Calculated properties

r2SCAN+U shifted to the HSE06 gap predicts that Bi4CoAl7O18 (P2) has a photon energy hν at the 1 per micron onset of direct absorption of 4.10 eV, a calculated optical absorption onset relative to Eg of 0.26 eV, a photon energy hν at the 10 per micron onset of direct absorption of 5.11 eV, a direct optical absorption coefficient α at λ = 589 nm of 0.00 per μm and an ideal solar cell efficiency η (thickness L = 0.5 μm, direct absorption) of 0.0 %.

r2SCAN+rVV10 shifted to the HSE06 gap gives Cs2Tm2HfS6 (C2/m) (remark: 4f levels left out) a photon energy hν at the 1 per micron onset of direct absorption of 3.68 eV, a calculated optical absorption onset relative to Eg of 0.78 eV, a photon energy hν at the 10 per micron onset of direct absorption of 3.85 eV, a direct optical absorption coefficient α at λ = 589 nm of 0.00 per μm and an ideal solar cell efficiency η (thickness L = 0.5 μm, direct absorption) of 0.6 %.

r2SCAN+rVV10 shifted to the HSE06 gap gives Cd2GeCl6 (P-31m) a photon energy hν at the 1 per micron onset of direct absorption of 4.47 eV, a calculated optical absorption onset relative to Eg of 0.47 eV, a photon energy hν at the 10 per micron onset of direct absorption of 4.87 eV, a direct optical absorption coefficient α at λ = 589 nm of 0.00 per μm and an ideal solar cell efficiency η (thickness L = 0.5 μm, direct absorption) of 0.0 %.

r2SCAN+U shifted to the HSE06 gap gives Na2FeAlSi4O12 (C2) a photon energy hν at the 1 per micron onset of direct absorption of 4.34 eV, a calculated optical absorption onset relative to Eg of 0.01 eV, a photon energy hν at the 10 per micron onset of direct absorption of 4.73 eV, a direct optical absorption coefficient α at λ = 589 nm of 0.00 per μm and an ideal solar cell efficiency η (thickness L = 0.5 μm, direct absorption) of 0.0 %.

r2SCAN+U shifted to the HSE06 gap gives NaCoAsCl6 (P312) a photon energy hν at the 1 per micron onset of direct absorption of 3.70 eV, a calculated optical absorption onset relative to Eg of 0.00 eV, a photon energy hν at the 10 per micron onset of direct absorption of 3.77 eV, a direct optical absorption coefficient α at λ = 589 nm of 0.00 per μm and an ideal solar cell efficiency η (thickness L = 0.5 μm, direct absorption) of 0.5 %.

r2SCAN shifted to the HSE06 gap gives CsTlCrO4 (P2_1/m) a photon energy hν at the 1 per micron onset of direct absorption of 3.46 eV, a calculated optical absorption onset relative to Eg of 0.01 eV, a photon energy hν at the 10 per micron onset of direct absorption of 3.91 eV, a direct optical absorption coefficient α at λ = 589 nm of 0.00 per μm and an ideal solar cell efficiency η (thickness L = 0.5 μm, direct absorption) of 1.4 %.

r2SCAN shifted to the HSE06 gap predicts that monticellite (calcium magnesium orthosilicate) has a photon energy hν at the 1 per micron onset of direct absorption of 6.97 eV, a calculated optical absorption onset relative to Eg of 0.44 eV, a photon energy hν at the 10 per micron onset of direct absorption of 7.76 eV, a direct optical absorption coefficient α at λ = 589 nm of 0.00 per μm and an ideal solar cell efficiency η (thickness L = 0.5 μm, direct absorption) of 0.0 %.

r2SCAN shifted to the HSE06 gap predicts that Y2Si4CN6 (P2_1/c) has a photon energy hν at the 1 per micron onset of direct absorption of 4.63 eV, a calculated optical absorption onset relative to Eg of 0.28 eV, a photon energy hν at the 10 per micron onset of direct absorption of 4.98 eV, a direct optical absorption coefficient α at λ = 589 nm of 0.00 per μm and an ideal solar cell efficiency η (thickness L = 0.5 μm, direct absorption) of 0.0 %.

r2SCAN+rVV10 shifted to the HSE06 gap predicts that C13H19NO4S (P2_1) has a photon energy hν at the 1 per micron onset of direct absorption of 4.98 eV, a calculated optical absorption onset relative to Eg of 0.11 eV, a photon energy hν at the 10 per micron onset of direct absorption of 7.42 eV, a direct optical absorption coefficient α at λ = 589 nm of 0.00 per μm and an ideal solar cell efficiency η (thickness L = 0.5 μm, direct absorption) of 0.0 %.

r2SCAN shifted to the HSE06 gap with spin–orbit coupling gives Rb2UO2Cl4·2H2O (P-1) a photon energy hν at the 1 per micron onset of direct absorption of 4.21 eV, a calculated optical absorption onset relative to Eg of 0.20 eV, a photon energy hν at the 10 per micron onset of direct absorption of 4.46 eV, a direct optical absorption coefficient α at λ = 589 nm of 0.00 per μm and an ideal solar cell efficiency η (thickness L = 0.5 μm, direct absorption) of 0.0 %.

r2SCAN+U+rVV10 shifted to the HSE06 gap predicts that MnAl2Br2Cl6 (C2/m) has a photon energy hν at the 1 per micron onset of direct absorption of 5.65 eV, a calculated optical absorption onset relative to Eg of 0.34 eV, a photon energy hν at the 10 per micron onset of direct absorption of 6.39 eV, a direct optical absorption coefficient α at λ = 589 nm of 0.00 per μm and an ideal solar cell efficiency η (thickness L = 0.5 μm, direct absorption) of 0.0 %.

r2SCAN+rVV10 shifted to the HSE06 gap predicts that Rb2HgBe2Br6 (P-1) has a photon energy hν at the 1 per micron onset of direct absorption of 5.13 eV, a calculated optical absorption onset relative to Eg of 0.14 eV, a photon energy hν at the 10 per micron onset of direct absorption of 5.15 eV, a direct optical absorption coefficient α at λ = 589 nm of 0.00 per μm and an ideal solar cell efficiency η (thickness L = 0.5 μm, direct absorption) of 0.0 %.